r2SCAN with independent particles and r2SCAN's gap, at long wavelengths run on As2 Ca3 H4 Zn2 (R-3m, no. 166) finished: zero-frequency birefringence at the independent-particle level = 0.046, zero-frequency IPA refractive index n(0) = 2.71
r2SCAN+rVV10 with independent particles and HSE06's gap, at long wavelengths run on Ge3 Li2 N4 O1 (P2_1, no. 4) finished: zero-frequency birefringence at the independent-particle level = 0.023, zero-frequency IPA refractive index n(0) = 2.05
r2SCAN with independent particles and HSE06's gap, at long wavelengths run on indium monofluoride (Pbcm, no. 57) finished: zero-frequency birefringence at the independent-particle level = 0.332, zero-frequency IPA refractive index n(0) = 2.60
r2SCAN with independent particles and G0W0's gap, at long wavelengths run on As8O11 (P1) finished: zero-frequency birefringence at the independent-particle level = 0.106
r2SCAN+rVV10 with independent particles and HSE06's gap, at long wavelengths run on Br2ClF (P21/m) finished: zero-frequency birefringence at the independent-particle level = 0.845, zero-frequency IPA refractive index n(0) = 2.07
r2SCAN+rVV10 with independent particles and G0W0's gap, at long wavelengths run on monoclinic germanium phosphide finished: zero-frequency birefringence at the independent-particle level = 0.042, zero-frequency IPA refractive index n(0) = 3.35
r2SCAN+rVV10 with independent particles and HSE06's gap, at long wavelengths run on CsZnPSe4 (I222) finished: zero-frequency birefringence at the independent-particle level = 0.186, zero-frequency IPA refractive index n(0) = 2.13
r2SCAN+rVV10 with independent particles and HSE06's gap, at long wavelengths run on Ba1 Na2 P2 Rb2 (R-3m, no. 166) finished: zero-frequency birefringence at the independent-particle level = 0.012, zero-frequency IPA refractive index n(0) = 2.60
r2SCAN+rVV10 with independent particles and HSE06's gap, at long wavelengths run on Cl1 N1 Zn2 (Pna2_1, no. 33) finished: zero-frequency birefringence at the independent-particle level = 0.040, zero-frequency IPA refractive index n(0) = 2.05
r2SCAN+rVV10 with independent particles and HSE06's gap, at long wavelengths run on Ba2 F2 K1 Nb1 S4 (P-1, no. 2) finished: zero-frequency birefringence at the independent-particle level = 0.097, zero-frequency IPA refractive index n(0) = 2.04
r2SCAN+rVV10 with independent particles and HSE06's gap, at long wavelengths run on P2 Pt1 Si3 (P1, no. 1) finished: zero-frequency birefringence at the independent-particle level = 0.199, zero-frequency IPA refractive index n(0) = 3.88
r2SCAN with independent particles and HSE06's gap, at long wavelengths run on stannous fluoride (P4_2/mnm, no. 136) finished: zero-frequency birefringence at the independent-particle level = 0.010, zero-frequency IPA refractive index n(0) = 1.88